First-principles data

[LDA on r2SCAN+rVV10 geometries] short-circuited Mo(110)/Pca2_1-Hf0.5Zr0.5O2(001)/Mo(110) heterostructure, 8 cation planes thick, ordered alloy, bcc Mo strained to fit the film, abrupt single-domain model, polarization counted from cubic fluorite, with La in place of all the outermost cations and 1/2 O removed for each outermost cation at its top interface, polarized toward the top interface (remark: not checked against measurements): shift of the top interface's electron barrier from the stoichiometric interface's = 0.10 eV